Simulation summary

Calculations on the (010) surface of Ti2N2S in Cmc21 (11.8 Å film) with optPBE-vdW yield an electron affinity of 4.6 eV.
Calculations on a neutral C_i center in La3ScSn12 in #123 (32-atom supercell, referenced to the pure elements) with r2SCAN yield a formation energy of 2.1 eV.